First-principles data

compound & symmetry & system & theory & result \\
\hline
ZrNbWPd & No. 71 & - & GGA-PBEsol & min. optical phonon freq. at Γ (imag. as negative) 54.72 cm⁻¹ \\
Cu$_{2}$ZnSiS$_{4}$ & No. 7 & under uniaxial strain of +1% in the [100] direction & r²SCAN & min. optical phonon freq. at Γ (imag. as negative) 70.24 cm⁻¹; mean clamped-ion dielectric constant 6.740; directionally averaged long-wavelength refractive index 2.596 \\
zinc-blende BeS & F-43m & +2% biaxial strain in the (110) plane & HSE06 & min. optical phonon freq. at Γ (imag. as negative) 538.0 cm⁻¹ \\
Nb$_{2}$PtPd & No. 123 & - & GGA-PBEsol & min. optical phonon freq. at Γ (imag. as negative) 107.1 cm⁻¹; basal-plane ρ$_{e}$-ph at room temperature 11.03 micro-ohm cm; e-ph resistivity at room temperature (I ∥ c) 9.222 micro-ohm cm; electron-phonon coupling strength λ 0.373; electron mean free path at room temperature 8.409 nm \\
Rb$_{2}$CaMgF$_{6}$ & No. 225 & - & r²SCAN & min. optical phonon freq. at Γ (imag. as negative) 86.06 cm⁻¹; mean clamped-ion dielectric constant 2.121; directionally averaged long-wavelength refractive index 1.456; linear birefringence (e-ray index minus o-ray index) 0.000 \\
Al2PAs & Pmc21 & - & r²SCAN & min. optical phonon freq. at Γ (imag. as negative) 80.06 cm⁻¹; lattice thermal conductivity at room temperature, averaged over x, y and z 48.57 W m⁻¹ K⁻¹; direction-averaged lattice contribution to the thermal conductivity at room temperature with every element isotopically pure 48.57 W m⁻¹ K⁻¹ \\
Co$_{3}$PtGeSi$_{3}$ & No. 146 & constrained to the Co$_{3}$NiGeSi$_{3}$ lattice & GGA-PBEsol & min. optical phonon freq. at Γ (imag. as negative) 145.0 cm⁻¹ \\
GaAl$_{4}$N$_{2}$P$_{3}$ & No. 119 & - & r²SCAN & min. optical phonon freq. at Γ (imag. as negative) 96.97 cm⁻¹ \\